According to RPBE//rev-vdW-DF2, CH3CH2OH adsorbed on the Ru(0001) surface at an ethylbenzene precoverage of 1.3 nm⁻² (1.59 nm² cell, PhEt: ethylbenzene) (remark: the same calculation in rev-vdW-DF2 missed its lab check on clean surfaces; the clean surface's cell may differ in width) has a shift in adsorption energy vs. the clean surface (positive if weaker) of 0.19 eV.
At the rev-vdW-DF2 level, MoOCl4 on B/Mo(110) at an B precoverage of 23.2 atoms/nm² (1.12 nm² cell) (remark: this method missed its lab check on clean surfaces; an adsorbed state may be short-lived; it may split as it lands; it binds differently on the clean surface) shows a shift in adsorption energy vs. the clean surface (positive if weaker) of 4.07 eV.